First-principles data

formula	space group	system	functional	strain component in the direction normal to (0001) [%]
TiMoN<sub>2</sub>	P6<sub>3</sub>/mmc	-3% (0001) biaxial strain	GGA-PBE	1.248
HfCd<sub>2</sub>	P6<sub>3</sub>/mmc	+2% (0001) biaxial strain	GGA-PBEsol	-1.527
PdGeO<sub>2</sub>	R-3m	-2.4% (0001) biaxial strain	GGA-PBEsol	2.644
Ge<sub>2</sub>Ga<sub>2</sub>Te<sub>5</sub>	P-3m1	-1.6% (0001) biaxial strain	rev-vdW-DF2	1.724
LiPt<sub>2</sub>Sn	P6<sub>3</sub>/mmc	+1.5% (0001) biaxial strain	r2SCAN meta-GGA	-1.631
In<sub>5</sub>PAs<sub>2</sub>Sb<sub>2</sub>	R3m	+1.5% (0001) biaxial strain	GGA-PBE	-0.836
NaAgClBr	R3m	+2% biaxial strain in the (0001) plane	GGA-PBE	-2.275
TiTaW<sub>2</sub>Mo<sub>4</sub>	R-3m	-0.5% (0001) biaxial strain	GGA-PBEsol	0.567
Ga6AlN3As4	R3m	+1% biaxial strain in the (0001) plane	GGA-PBEsol	-0.512
Sc<sub>3</sub>In<sub>2</sub>AlN<sub>6</sub>	P3m1	+0.75% (0001) biaxial strain	GGA-PBEsol	-0.355
ScIn<sub>2</sub>GaO<sub>6</sub>	R3	-0.75% (0001) biaxial strain	GGA-PBEsol	0.755
hcp Cu	P63/mmc	-1% biaxial strain in the (0001) plane	GGA-PBEsol	0.655
InGa3O6	R3	-2% biaxial strain in the (0001) plane	GGA-PBEsol	1.717
In<sub>2</sub>Al<sub>3</sub>As<sub>5</sub>	R3m	+2% (0001) biaxial strain	DFT-LDA	-1.129
VHfCN	R3m	-1% (0001) biaxial strain	GGA-PBEsol	0.663
VN	P6<sub>3</sub>/mmc	+0.5% (0001) biaxial strain	GGA-PBEsol	-0.241
Ge<sub>2</sub>Sb<sub>4</sub>Se<sub>3</sub>Te<sub>5</sub>	R3m	+0.75% (0001) biaxial strain	rev-vdW-DF2	-0.825
TiCoNi<sub>2</sub>Al<sub>2</sub>	P3m1	+2% (0001) biaxial strain	GGA-PBE	-1.090
Ge<sub>2</sub>BiSb<sub>3</sub>Te<sub>8</sub>	R3m	+0.5% (0001) biaxial strain	GGA-PBE	-0.548
Ga<sub>2</sub>Al<sub>2</sub>AsSb<sub>3</sub>	R3m	-1% (0001) biaxial strain	GGA-PBEsol	0.549
GeSi<sub>3</sub>	R3m	+0.75% (0001) biaxial strain	GGA-PBEsol	-0.313
Sc<sub>2</sub>In<sub>2</sub>GaN<sub>5</sub>	R3m	-1% (0001) biaxial strain	GGA-PBEsol	0.511
rhombohedral GeTe	-	+1% (0001) biaxial strain	GGA-PBEsol	-0.908
α-Si<sub>3</sub>N<sub>4</sub>	P31c	+3% (0001) biaxial strain	GGA-PBE	-1.487
Sc2TeSe	P3m1	+0.8% biaxial strain in the (0001) plane	PBE+D3(BJ)	-0.670
CdZnS<sub>2</sub>	P3m1	+1% (0001) biaxial strain	GGA-PBEsol	-0.743
Li<sub>2</sub>TaNbO<sub>6</sub>	R3	+2.25% (0001) biaxial strain	GGA-PBE	-1.177
Li<sub>16</sub>Ta<sub>2</sub>N<sub>8</sub>O	R-3	-1.5% (0001) biaxial strain	GGA-PBE	1.415
Zr<sub>3</sub>Si<sub>3</sub>N<sub>8</sub>	R3	-2.4% (0001) biaxial strain	r2SCAN meta-GGA	1.358
W2Mo2S7Se	P3m1	-1% biaxial strain in the (0001) plane	PBE+D3(BJ)	0.349
Zn<sub>2</sub>SnGeO<sub>6</sub>	R3	+2% (0001) biaxial strain	GGA-PBE	-1.609
HfZr<sub>2</sub>Ti<sub>2</sub>N<sub>5</sub>	R3m	+0.75% (0001) biaxial strain	GGA-PBEsol	-0.598